Computed values

## aqueous [Au(C2H3O2)2]⁻, linear, singlet, ligand bound by 2 carboxyl O; ligand, in any protonation state: acetate
B3LYP-D4/C-PCM with no outer waters results
bond distance between the gold centre and the carboxyl O donor atom: 2.040 angstrom